Computed values

Formula & Space group & Theory & Formation energy [eV per atom] \\
\hline
BiLa$_3$PO & P2$_1$/m, monoclinic & r2SCAN+rVV10 & -2.08 \\
CoYNaCl$_6$ & P-31c, trigonal & r2SCAN+U+rVV10 & -1.97 \\
Mn$_2$NbTi & P4/mmm, tetragonal & r2SCAN & -0.06 \\
PdCs$_2$TeO$_6$ & P-3m1, trigonal & r2SCAN & -1.24 \\
Pu$_3$Ba$_5$O$_{12}$ & P-62m, hexagonal & r2SCAN & -3.17 \\
Al$_4$Rh$_5$Ta & P4/mmm, tetragonal & r2SCAN & -1.05 \\
FeMn$_3$Y$_2$Si$_4$ & P-4m2, tetragonal & r2SCAN & -0.62 \\
Bi$_2$Ba$_4$P & C2/m, monoclinic & r2SCAN+rVV10 & -1.14 \\